First-principles data

At the DFT (r2SCAN) level, Co4NiIr5 in P2/c shows a net moment of 0.86 μB/atom. According to r2SCAN+rVV10, triclinic InAlNbSe₅ in P1̄ (remark: the magnetic order is undecided) has a net moment of 0.12 μB/atom. At the DFT (r2SCAN) level, Ga3Al10O17 in P-1 shows a net moment of 0.00 μB/atom. At the r2SCAN+U level, β-calcium chromite shows a net moment of 0.00 μB/atom. At the DFT (r2SCAN) level, LiHoCdP2 in P2/m (remark: 4f moments left out) shows a net moment of 0.00 μB/atom. According to r2SCAN+U, triclinic Mg₂AlCr₂F₁₅ in P1 (remark: the magnetic order is undecided) has a net moment of 0.20 μB/atom. At the DFT (r2SCAN) level, orthorhombic MgTa₂O₅ in Pca2₁ shows a net moment of 0.00 μB/atom. At the hybrid DFT (HSE06) level, Cu2RhIrRe2S8 in P-1 shows a net moment of 0.00 μB/atom. According to r2SCAN+U, yttrium iron garnet (YIG) has a net moment of 0.25 μB/atom. In experiments on Y3Fe5O12 (Ia-3d), the saturation moment per atom is 0.25 μB (garnet, approximate value). At the r2SCAN+rVV10 level, Ni3BiN in Pm-3m shows a net moment of 0.00 μB/atom. According to DFT (r2SCAN), Ti5NiN in C2/m (remark: the magnetic order is undecided) has a net moment of 0.12 μB/atom. According to DFT (r2SCAN), orthorhombic CoNi₂Ge₂ in Pnma has a net moment of 0.00 μB/atom. According to r2SCAN+rVV10, K5NaHg3PbSn2 in Amm2 has a net moment of 0.00 μB/atom. At the r2SCAN+U+rVV10 level, orthorhombic Ni₁₄O₁₃F₂ in Immm shows a net moment of 0.00 μB/atom. At the rev-vdW-DF2 level, triclinic NO₂ (nitrogen dioxide) in P1̄ shows a net moment of 0.00 μB/atom. According to DFT (r2SCAN), rhombohedral CaBi₂TeSe₃ in R3̄m has a net moment of 0.00 μB/atom. According to r2SCAN+rVV10, monoclinic Cu₃Zn₂O₅ in C2/m has a net moment of 0.00 μB/atom. At the r2SCAN+U level, Ba3Fe3CrW3O18 in P3 (remark: the magnetic order is undecided) shows a net moment of 0.00 μB/atom. According to DFT (r2SCAN), PtSi3 in R-3m has a net moment of 0.00 μB/atom. At the DFT (r2SCAN) level, AuAlSi2 in Cmc21 shows a net moment of 0.00 μB/atom. At the DFT (r2SCAN) level, rhombohedral ordered AgThNTe₀.₅Se₀.₅ in R3m shows a net moment of 0.00 μB/atom. At the DFT (r2SCAN) level, orthorhombic Pb₂HgF₆ in Cmce shows a net moment of 0.00 μB/atom. At the r2SCAN+rVV10 level, BaZnTi2N4 in Ama2 shows a net moment of 0.00 μB/atom. At the DFT (r2SCAN) level, tetragonal Ti₅Co₂GaC₅ in P4/mmm shows a net moment of 0.00 μB/atom. According to r2SCAN+rVV10, monoclinic Ni₂Cr₂Se₅ in C2/c has a net moment of 0.00 μB/atom. At the r2SCAN+U level, Fe2O(PO4) in I41/amd shows a net moment of 0.00 μB/atom. According to hybrid DFT (HSE06), monoclinic MnAl₄O₈ in P2₁/c has a net moment of 0.00 μB/atom. At the DFT (r2SCAN) level, tetragonal CaNdNi₆ in P4/mmm (remark: 4f moments left out; the magnetic order is undecided) shows a net moment of 0.00 μB/atom. According to r2SCAN+rVV10, monoclinic ScNbSe₄ in C2/m has a net moment of 0.00 μB/atom. According to DFT (r2SCAN), tetragonal TaV₃Al₁₂ in P4₂/mnm has a net moment of 0.00 μB/atom. At the r2SCAN+U+rVV10 level, orthorhombic NiNbF₈ in Cmmm (remark: the magnetic order is undecided) shows a net moment of 0.00 μB/atom. At the r2SCAN+rVV10 level, trigonal CuTiSe₂ in P3m1 shows a net moment of 0.25 μB/atom.